Computed values

At the harmonic transition-state theory on rev-vdW-DF2 level, the reaction NiCp(NO)* → Ni(cyclo[CCHCHCHCH])(NO)* + H* on Ni-terminated δ-Ni2Si(100) (axes b < a < c) precovered with 15.3 Si per nm² (1.05 nm² cell) (remark: this method missed its lab check on clean surfaces' barriers; a lower path, on which other bonds change too, may exist) shows a log10 of the forward rate coefficient in s⁻¹ at 200 °C of -10.5, a log10 of the forward rate coefficient in s⁻¹ at 300 °C of -6.4, a log10 of the forward rate coefficient in s⁻¹ at 400 °C of -3.6 and a base-10 logarithm of the reactive sticking coefficient at 300 °C of -2.2.

At the HSE06 on r²SCAN geometries level, an O atom (bonded to 1 Ga and 3 Zn; 2.71 Å from the defect) at an O vacancy holding one H (charge +1; as H on metal; the missing O was bonded to 4 Zn; nearest metals Zn at 1.9 Å, Zn at 2.0 Å, Zn at 2.0 Å, Zn at 2.4 Å and Zn at 3.1 Å) in amorphous gallium zinc oxide with an atomic Ga:Zn ratio of 1:5 (remark: such values missed their lab check; a learned potential made the glass) shows a NQCC C_Q for ¹⁷O of 2.52 MHz.

At the TASK on r²SCAN+rVV10 geometries level, a shorted capacitor of polar (Pca21) ZrO2 (111) between Ru(0001) electrodes (6 cation planes thick, hcp Ru strained to fit the film, abrupt single-domain model, polarization counted from cubic fluorite, with 1/2 O removed for each outermost cation at its top interface) (remark: not checked against measurements) shows a ΔΦBn (mean of top and bottom interfaces, up minus down polarization) of -0.16 eV.

According to HSE06-D3(BJ)//r²SCAN+rVV10, the reaction In(tfac)* + 2 F* → In vacancy + InF2(tfac)(g) (tfac = trifluoroacetylacetonate) at a top In atom (originally bonded to 6 F) on (01-12) InF₃ (1.17 nm² cell) (remark: not checked against measurements) has an energy required for desorption of the etch product of 4.43 eV.